zinc-blende GaP (space group F-43m), Si on Ga's site next to Te on P's site, charge +1, spin 1/2, about C3v symmetry, nucleus: Ga with 4 P at 2.36 to 2.37 Å, 7.74 Å from the atom with the most spin, mean of 6 alike; PBEsol on HSE06 geometries (remark: this charge is never the stable one; rough, as it's sensitive to the k-mesh; the isotropic part lacks core polarization); A$_{iso}$(⁶⁹Ga): 21.9 MHz; dipolar hyperfine coupling T(⁶⁹Ga) (A∥ = A$_{iso}$ + 2T): 0.69 MHz
GaAs, nearest-neighbor V$_\text{Ga}$–S$_\text{As}$ pair, charge -1, spin 1/2, about Cs symmetry, nucleus: Ga with 4 As at 2.44 to 2.47 Å, 2.44 Å from the atom with the most spin, mean of 2 alike; PBEsol on HSE06 geometries (remark: the isotropic part lacks core polarization); A$_{iso}$(⁶⁹Ga): -12.0 MHz; dipolar hyperfine coupling T(⁶⁹Ga) (A∥ = A$_{iso}$ + 2T): 1.73 MHz